Calculated properties

At the r²SCAN+D4 level, As_S in a sheet of ordered GaSe₀.₅S₀.₅ (on 1 of 8 sublattice sites) shows a net spin moment of the cell of 1 μB and a largest spin moment on one atom of 0.283 μB.
At the rev-vdW-DF2+SOC level, a nanosheet of MnAlTe₄ (P2/m) (2 monolayers) shows a work function of 5.27 eV.